At the RPBE//rev-vdW-DF2 level, the elementary step CH3CH2OH* → CH2CH2OH* + H* on CH2CHCHCH2-covered Ru(0001) with 2.0 preadsorbed CH2CHCHCH2 per nm² (1.02 nm² cell) shows a reverse activation barrier from the separately adsorbed products of 0.78 eV.